DFT results

Formula  Symmetry  Case  Functional  Remark  Formation energy E_f [eV]
ZrTi2GeO8  No. 6  neutral Ge(Ti) center (site 2 of 2), pure-element reservoirs, 24-atom supercell  DFT (LDA)  doubtful: it includes the strain energy of another functional's geometry  4.42